Computed values

1. interstitial H near the interface of Al2O3 on cation-terminated In0.5Ga0.5As(001), 0.6 Å into the amorphous Al2O3 from interface 1, the upper cation-terminated (001) face of In0.5Ga0.5As against Al2O3, bonded to 1 O at charge +1, bonded to 1 O at charge -1: HSE06 (remark: one site in one model; one charge is only metastable; includes a wider rearrangement of the stack; the H stays a proton, with its electrons on the stack's own atoms; this method missed its lab check) ε(+1/-1) − E_VBM, In0.5Ga0.5As 1.20 eV, depth of the (+1/-1) level below the In0.5Ga0.5As conduction band minimum -0.68 eV, thermodynamic transition level ε(+1/-1) relative to the valence band maximum of amorphous Al2O3 3.54 eV, trap depth below the conduction band of amorphous Al2O3, +1/-1 transition 1.90 eV